First-principles data

## amorphous InGaZnO4, In atom (bonded to 6 O; 3.50 Å from the defect) at interstitial H (charge -1; as H on metal; nearest metals Zn at 1.6 Å, Zn at 1.8 Å, Ga at 2.6 Å, Zn at 2.7 Å and In at 3.2 Å)
r2SCAN meta-GGA results
remark: such values missed their lab check, which had only other elements; a learned potential made the glass; usually not the lowest form at this charge
nuclear quadrupole interaction constant C_Q(¹¹⁵In): -118 MHz
ηQ: 0.57

## amorphous In-Ga-Zn oxide (In:Ga:Zn = 2:1:1), In atom (bonded to 6 O; 2.71 Å from the defect) at interstitial H (charge -1; as H on metal; nearest metals In at 1.8 Å, Ga at 2.6 Å, Zn at 2.7 Å, Zn at 2.7 Å and In at 2.7 Å)
HSE06 on r2SCAN geometries results
remark: such values missed their lab check, which had only other elements; a learned potential made the glass; usually not the lowest form at this charge; includes a lasting rearrangement of the glass
nuclear quadrupole interaction constant C_Q(¹¹⁵In): -187 MHz

## a-In–Ga–Zn–O with cation ratio In:Ga:Zn = 2:1:2, In atom (bonded to 5 O; 3.25 Å from the defect) at an O vacancy (charge 0; the missing O was bonded to 3 In; nearest metals In at 1.8 Å, In at 1.9 Å, In at 2.5 Å, In at 3.2 Å and Zn at 3.5 Å)
LAK on r2SCAN geometries results
remark: such values missed their lab check, which had only other elements; a learned potential made the glass
nuclear quadrupole interaction constant C_Q(¹¹⁵In): 176 MHz

## In-Ga-O in the amorphous phase (In:Ga at. ratio 3:1), In atom (bonded to 5 O and 1 H; to 5 O without the defect; 1.97 Å from the defect) at interstitial H (charge -1; as H on metal; nearest metals In at 1.9 Å, In at 2.0 Å, Ga at 3.0 Å, In at 3.1 Å and In at 3.4 Å)
r2SCAN meta-GGA results
remark: such values missed their lab check, which had only other elements; a learned potential made the glass; usually not the lowest form at this charge; includes a lasting rearrangement of the glass
nuclear quadrupole interaction constant C_Q(¹¹⁵In): 361 MHz
ηQ: 0.72

## a-In–Ga–Zn–O with cation ratio In:Ga:Zn = 4:2:3, In atom (bonded to 5 O; 3.64 Å from the defect) at an O vacancy holding one H (charge -1; as H on metal; the missing O was bonded to 3 In; nearest metals In at 1.4 Å, In at 2.1 Å, In at 2.3 Å, Zn at 2.9 Å and Zn at 3.3 Å)
r2SCAN meta-GGA results
remark: such values missed their lab check, which had only other elements; a learned potential made the glass; it may ionize in a larger cell; metals trap two of the electrons, and in HSE06 such forms are almost never as stable as charge +1
nuclear quadrupole interaction constant C_Q(¹¹⁵In): -162 MHz
ηQ: 0.72

## a-In–Ga–Zn–O with cation ratio In:Ga:Zn = 1:2:1, In atom (bonded to 5 O; 2.87 Å from the defect) at an O vacancy holding one H (charge +1; as H on metal; the missing O was bonded to 1 In and 2 Ga; nearest metals Ga at 1.9 Å, In at 2.0 Å, Ga at 2.9 Å, In at 3.1 Å and Zn at 3.3 Å)
r2SCAN meta-GGA results
remark: such values missed their lab check, which had only other elements; a learned potential made the glass; includes a lasting rearrangement of the glass
nuclear quadrupole interaction constant C_Q(¹¹⁵In): 211 MHz
ηQ: 0.42

## a-In–Ga–Zn–O with cation ratio In:Ga:Zn = 3:1:1, In atom (bonded to 6 O at 2.12 to 2.45 Å), sample 2, generated by quenching, no defect introduced
HSE06 on r2SCAN geometries results
remark: such values missed their lab check, which had only other elements; a learned potential made the glass; the sign means little, as η is near 1
nuclear quadrupole interaction constant C_Q(¹¹⁵In): -188 MHz

## amorphous In2O3, In atom (bonded to 5 O; to 6 O without the defect; 3.22 Å from the defect) at interstitial H (charge -1; as H on metal; nearest metals In at 1.8 Å, In at 2.3 Å, In at 2.5 Å, In at 2.5 Å and In at 3.2 Å)
LAK on r2SCAN geometries results
remark: such values missed their lab check, which had only other elements; a learned potential made the glass; usually not the lowest form at this charge
nuclear quadrupole interaction constant C_Q(¹¹⁵In): 191 MHz

## a-In–Ga–Zn–O with cation ratio In:Ga:Zn = 4:1:1, In atom (bonded to 4 O; to 5 O without the defect; 2.27 Å from the defect) at an O vacancy holding one H (charge -1; as H on metal; the missing O was bonded to 1 In and 2 Ga; nearest metals Zn at 1.7 Å, In at 1.8 Å, In at 2.3 Å, In at 2.4 Å and Ga at 3.5 Å)
r2SCAN meta-GGA results
remark: such values missed their lab check, which had only other elements; a learned potential made the glass; metals trap two of the electrons, and in HSE06 such forms are almost never as stable as charge +1
nuclear quadrupole interaction constant C_Q(¹¹⁵In): 276 MHz
ηQ: 0.49

## amorphous In-Zn oxide (In:Zn = 1:1), In atom (neighbours O at 2.01, 2.08, 2.27 and 2.28 Å; H at 1.87 Å; nearest metal Zn at 2.99 Å; 1.87 Å from the defect) at an O vacancy holding one H (charge +1; as H on metal; the missing O was bonded to 4 In; nearest metals In at 2.1 Å, In at 2.2 Å, In at 2.2 Å, In at 2.4 Å and Zn at 3.5 Å)
r2SCAN meta-GGA results
remark: such values missed their lab check, which had only other elements; a learned potential made the glass; the sign means little, as η is near 1
nuclear quadrupole interaction constant C_Q(¹¹⁵In): -239 MHz
ηQ: 0.92

## a-In–Ga–Zn–O with cation ratio In:Ga:Zn = 1:3:2, In atom (bonded to 5 O at 2.09 to 2.30 Å), sample 3, generated by quenching, no defect introduced
HSE06 on r2SCAN geometries results
remark: such values missed their lab check, which had only other elements; a learned potential made the glass; the sign means little, as η is near 1
nuclear quadrupole interaction constant C_Q(¹¹⁵In): 195 MHz

## amorphous In-Ga-Zn oxide (In:Ga:Zn = 1:1:4), In atom (bonded to 6 O; 3.90 Å from the defect) at an O vacancy holding one H (charge +1; as H on metal; the missing O was bonded to 1 In and 2 Zn; nearest metals Zn at 1.8 Å, In at 2.0 Å, Zn at 3.0 Å, Zn at 3.1 Å and Ga at 3.1 Å)
r2SCAN meta-GGA results
remark: such values missed their lab check, which had only other elements; a learned potential made the glass
nuclear quadrupole interaction constant C_Q(¹¹⁵In): 138 MHz
ηQ: 0.43

## In-Ga-O in the amorphous phase (In:Ga at. ratio 1:2), In atom (bonded to 5 O at 2.06 to 2.24 Å), sample 2, generated by quenching, no defect introduced
r2SCAN meta-GGA results
remark: such values missed their lab check, which had only other elements; a learned potential made the glass
nuclear quadrupole interaction constant C_Q(¹¹⁵In): 117 MHz
ηQ: 0.49

## amorphous In-Ga-Zn oxide (In:Ga:Zn = 2:2:1), In atom (bonded to 5 O; 2.80 Å from the defect) at interstitial H (charge -1; as a hydroxyl; nearest metals Zn at 2.5 Å, In at 2.7 Å, In at 2.8 Å, Ga at 2.9 Å and Zn at 2.9 Å)
HSE06 on r2SCAN geometries results
remark: such values missed their lab check, which had only other elements; a learned potential made the glass; it may ionize in a larger cell; metals trap two of the electrons, and in HSE06 such forms are almost never as stable as charge +1; includes a lasting rearrangement of the glass
nuclear quadrupole interaction constant C_Q(¹¹⁵In): 210 MHz

## amorphous In-Ga-Zn oxide (In:Ga:Zn = 2:3:1), In atom (bonded to 5 O at 2.09 to 2.23 Å), defect-free, quenched sample 1
r2SCAN with semicore states results
remark: such values missed their lab check, which had only other elements; a learned potential made the glass
nuclear quadrupole interaction constant C_Q(¹¹⁵In): -204 MHz

## In-Zn-O in the amorphous phase (In:Zn at. ratio 1:5), In atom (bonded to 5 O; 3.49 Å from the defect) at an O vacancy holding one H (charge -1; as H on metal; the missing O was bonded to 3 In; nearest metals In at 2.1 Å, In at 2.1 Å, In at 2.3 Å, In at 3.5 Å and Zn at 3.5 Å)
LAK on r2SCAN geometries results
remark: such values missed their lab check, which had only other elements; a learned potential made the glass; it may ionize in a larger cell; metals trap two of the electrons, and in HSE06 such forms are almost never as stable as charge +1
nuclear quadrupole interaction constant C_Q(¹¹⁵In): 305 MHz

## a-In–Ga–Zn–O with cation ratio In:Ga:Zn = 10:1:1, In atom (bonded to 5 O at 2.04 to 2.17 Å), sample 2, generated by quenching, no defect introduced
LAK on r2SCAN geometries results
remark: such values missed their lab check, which had only other elements; a learned potential made the glass
nuclear quadrupole interaction constant C_Q(¹¹⁵In): 157 MHz

## amorphous In-Ga-Zn oxide (In:Ga:Zn = 5:1:3), In atom (bonded to 5 O; to 6 O without the defect; 2.35 Å from the defect) at an O vacancy holding two H (charge +2; as one H on metal and a hydroxyl; the missing O was bonded to 3 In and 1 Ga; nearest metals Ga at 1.8 Å, In at 2.3 Å, In at 2.3 Å, In at 2.3 Å and In at 3.5 Å)
r2SCAN meta-GGA results
remark: such values missed their lab check, which had only other elements; a learned potential made the glass
nuclear quadrupole interaction constant C_Q(¹¹⁵In): 152 MHz
ηQ: 0.34

## a-In–Ga–Zn–O with cation ratio In:Ga:Zn = 3:2:1, In atom (neighbours O at 2.12, 2.12, 2.14, 2.14 and 2.16 Å; nearest metal Zn at 3.07 Å; 2.2 Å from the defect) at an O vacancy (charge +2; the missing O was bonded to 2 In and 1 Ga; nearest metals In at 2.2 Å, Ga at 2.3 Å, In at 2.6 Å, In at 3.0 Å and Ga at 3.4 Å)
HSE06 on r2SCAN geometries results
remark: such values missed their lab check, which had only other elements; a learned potential made the glass
nuclear quadrupole interaction constant C_Q(¹¹⁵In): 278 MHz
ηQ: 0.57

## amorphous In-Zn oxide (In:Zn = 1:3), In atom (bonded to 5 O at 2.08 to 2.21 Å), defect-free, quenched sample 3
r2SCAN meta-GGA results
remark: such values missed their lab check, which had only other elements; a learned potential made the glass; the sign means little, as η is near 1
nuclear quadrupole interaction constant C_Q(¹¹⁵In): 153 MHz
ηQ: 0.99

## amorphous In-Ga-Zn oxide (In:Ga:Zn = 5:1:6), In atom (bonded to 6 O at 2.08 to 2.46 Å), defect-free, quenched sample 4
HSE06 on r2SCAN geometries results
remark: such values missed their lab check, which had only other elements; a learned potential made the glass
nuclear quadrupole interaction constant C_Q(¹¹⁵In): -172 MHz

## a-In–Ga–Zn–O with cation ratio In:Ga:Zn = 2:1:3, In atom (bonded to 6 O; 3.57 Å from the defect) at an O vacancy holding one H (charge +1; as H on metal; the missing O was bonded to 2 In and 1 Zn; nearest metals Zn at 1.8 Å, In at 2.0 Å, In at 2.3 Å, In at 3.3 Å and Zn at 3.5 Å)
HSE06 on r2SCAN geometries results
remark: such values missed their lab check, which had only other elements; a learned potential made the glass
nuclear quadrupole interaction constant C_Q(¹¹⁵In): 144 MHz

## a-In–Ga–Zn–O with cation ratio In:Ga:Zn = 3:1:2, In atom (bonded to 5 O; 2.63 Å from the defect) at an O vacancy (charge +2; the missing O was bonded to 2 In and 1 Zn; nearest metals Zn at 2.0 Å, In at 2.3 Å, In at 2.6 Å, Ga at 3.2 Å and Zn at 3.3 Å)
HSE06 on r2SCAN geometries results
remark: such values missed their lab check, which had only other elements; a learned potential made the glass
nuclear quadrupole interaction constant C_Q(¹¹⁵In): 358 MHz